First-principles data

tetragonal Cs2 F5 Fe1 [P4/mmm] by HISS => bulk modulus B_0 24 GPa
triclinic Hf3 S3 Se2 Te1 [P1] by PET-OMat-S+D3(BJ) (machine-learned potential) => bulk modulus B_0 33 GPa